## Zn diffusion along the coincidence interface of Ru(0001) with O-terminated α-quartz SiO2(0001), matched at 13:4 surface cells, rotated by 13.9°, SiO2 strained by -0.9% and -0.9%
r²SCAN results
remark: this method missed its lab check; an idealized interface; metastable, as the host can rebuild around the defect
migration barrier of the Zn interstitial or interstitialcy (along [2-1-10]): 1.22 eV
migration barrier of the Zn interstitial or interstitialcy (along [01-10]): 1.22 eV